Computed values

When the reaction Sn* + 4 F* + 2 H2(g) → Sn vacancy + SnH2F2(g) + 2 HF(g) at a top Sn atom (originally bonded to 5 O and 1 F) on SnO2(110) (rutile, fluorinated, F coverage 9.3 nm⁻²) (1.29 nm² cell) is calculated with rev-vdW-DF2//r2SCAN+rVV10 (remark: r2SCAN+rVV10 missed its lab check on which materials etch; sensitive to the slab's thickness), the total reaction energy per atom removed is 5.13 eV. We ran r2SCAN+rVV10 on the reaction Al* + 3 F* + 3 Hhfac(g) → Al vacancy + Al(hfac)3(g) + 3 HF(g) at a top Al atom (originally bonded to 5 F) on amorphous AlF3 (1.39 nm² cell) (remark: this method missed its lab check on which materials etch; one site of one small amorphous model) and found that its total reaction energy per atom removed is 2.84 eV. When the reaction In* + 3 HCl(g) + 2 PEt3(g) → In vacancy holding 3 H + InCl3(PEt3)2(g) at a top In atom (originally bonded to 5 O) on bare bixbyite In2O3(111) surface (1.78 nm² cell) is calculated with rev-vdW-DF2//r2SCAN+rVV10 (remark: not checked against measurements), the total reaction energy per atom removed is -3.72 eV. When the etch reaction NiCl2(s) + 2 C2H6(g) → Ni(C2H5)2(g) + 2 HCl(g) of bulk solid phase of NiCl2 (space group R-3m) is calculated with r2SCAN+rVV10, the total reaction energy per atom removed is 5.59 eV. When the reaction Al* + 3 F* + 3 HI(g) → Al vacancy + AlI3(g) + 3 HF(g) at a top Al atom (originally bonded to 2 O and 2 F) on amorphous Al2O3 with 7.2 F/nm² (1.11 nm² cell) is calculated with rev-vdW-DF2//r2SCAN+rVV10 (remark: r2SCAN+rVV10 missed its lab check on which materials etch; one patch of a glass that a learned potential made; the surface is metastable, as it has a lower form), the total reaction energy per atom removed is 3.77 eV. We ran r2SCAN+rVV10 on the reaction Zr* + 4 F* + Si(CH3)3(OCH3)(g) → Zr vacancy + ZrF3(OCH3)(g) + SiF(CH3)3(g) at a top Zr atom (originally bonded to already come out onto the surface, 6.4 Å from its site, and has 6 F) on fluorinated (-111) facet of m-ZrO2 carrying 18.0 F per square nanometre (in a rebuilt form of the surface, 1.33 nm² cell) (remark: this method missed its lab check on which materials etch; the surface has many rebuilt forms, and lower ones may exist; the surface is metastable, as it has a lower form) and found that its total reaction energy per atom removed is 2.36 eV. We ran HSE06-D3(BJ)//r2SCAN+rVV10 on the etch reaction YF3(s) + 2 Hacac(g) → YF(acac)2(g) + 2 HF(g) of bulk solid phase of YF3 (space group Pnma) (remark: only r2SCAN+rVV10 has a lab check's verdict) and found that its total reaction energy per atom removed is 3.23 eV. When the reaction Zn* + 2 F* + CH3OH(g) → Zn vacancy + ZnF(OCH3)(g) + HF(g) at a top Zn atom (originally bonded to 5 F) on (110)-oriented ZnF2 surface (1.65 nm² cell) is calculated with rev-vdW-DF2//r2SCAN+rVV10 (remark: r2SCAN+rVV10 missed its lab check on which materials etch), the total reaction energy per atom removed is 3.42 eV.